DFT results

1. Mn2AsPS6, sheet: r²SCAN (remark: doubtful: it includes the strain energy of another functional's geometry) E_mix (reference: MnPS3 and MnAsS3 sheets of the same type) 89.20 meV/atom